orthorhombic Cs2Te2 in Pbam, #55, F-on-Te substitution (F_Te) by r²SCAN+rVV10 with HSE06 band edges → photoluminescence linewidth at 300 K for recombination of a conduction-band electron with the defect in charge state 0 0.35 eV
monoclinic BiScS3 in P21/m, #11, Bi antisite on the S site (Bi_S), site 2e at 0.73 0.25 0.97 by DD-RSH-CAM → charge-state transition level (3+/+) referenced to the VBM 0.88 eV, charge-state transition level (3+/+) under the CBM 1.14 eV, charge-state transition level (+/0) referenced to the VBM 0.90 eV, charge-state transition level (+/0) under the CBM 1.11 eV, charge-state transition level (0/−) referenced to the VBM 0.96 eV, charge-state transition level (0/−) under the CBM 1.06 eV
monoclinic PuTeCl in P21/m, #11 by r²SCAN+rVV10 → nearest-neighbour bond length d(Pu–Cl) 2.84 Å, nearest-neighbour bond length d(Pu–Te) 3.13 Å
zinc-blende indium monophosphide, Be–O complex (Be_In–O_P) by DFT (r2SCAN) → association energy (Be_In (q = -1) + O_P (q = +1) ⇌ (Be_In–O_P) (q = 0), energy cost of separating the pair) 0.63 eV
orthorhombic Gd2Ni2In(010) surface in Cmmm, #65, a half layer of In termination above Gd by DFT (r2SCAN) → surface energy σ 1.18 J/m2
tetragonal BaPdGa in P4/nmm, #129 by r²SCAN+rVV10 → V/N 27.4 Å³/atom
monoclinic Ca6Se5S(10-1) surface in C2/m, #12, Ca6Se5S termination above Ca6Se5S, from the bulk band edges by hybrid DFT (HSE06) → CBM depth below vacuum 2.20 eV
α-TeO2 in P41212, Sn on Te's site by hybrid DFT (HSE06) (remark: further charges may be stable) → charge-state transition level (0/−) referenced to the VBM 2.38 eV, charge-state transition level (0/−) under the CBM 1.78 eV, charge-state transition level (−/2−) referenced to the VBM 2.41 eV, charge-state transition level (−/2−) under the CBM 1.75 eV
Cu2C3N3H5I2 in P-1, (102) surface, ending in H over CN by r²SCAN+rVV10 → H surface-atom displacement along the outward normal, referenced to the slab center -0.45 Å
Ca2CoIrO6 in P21/c, (001) surface, ending in half a plane of Ca2O2 over 2 O, CoIr, 2 O, Ca2O2 and 2 O by r²SCAN+U → computed surface band gap 0.76 eV
β-dibarium titanate, Cl-on-O substitution (Cl_O), site 4e at 0.14 0.68 0.64 by r²SCAN with HSE06 band edges (remark: further charges may be stable) → charge-state transition level (+/0) referenced to the VBM 4.35 eV, charge-state transition level (+/0) under the CBM 1.39 eV, charge-state transition level (0/−) referenced to the VBM 4.95 eV, charge-state transition level (0/−) under the CBM 0.79 eV
orthorhombic Bi3GaS6(010) surface in Cmc21, #36, 2 S termination above S and 3 Bi, from the bulk band edges by r²SCAN+rVV10 → CBM depth below vacuum 4.67 eV
trigonal Nb3SIBr3Cl3 in P3m1, #156 by r²SCAN+rVV10 → E_exfol 16.5 meV/Å², E_exf per atom 66 meV atom⁻¹, vacuum level difference between the two sides of the monolayer 0.82 eV, monolayer thickness excluding van der Waals radii 3.44 Å, layer strain upon isolation from the bulk 0.0 %
hexagonal YNi2Al3(11-20) surface in P6/mmm, #191, 2 Al termination above Al by DFT (r2SCAN) → workfunction 4.35 eV
cubic WMo(100) surface in Fd-3m, #227, WMo termination above WMo by DFT (r2SCAN) → W surface-atom displacement along the outward normal, referenced to the slab center -0.18 Å, Mo surface-atom displacement along the outward normal, referenced to the slab center -0.17 Å
GdZnIn in P63/mmc, (10-12) surface, ending in ZnIn over 2 Gd by DFT (r2SCAN) → Zn surface-atom displacement along the outward normal, referenced to the slab center -0.41 Å, In surface-atom displacement along the outward normal, referenced to the slab center -0.12 Å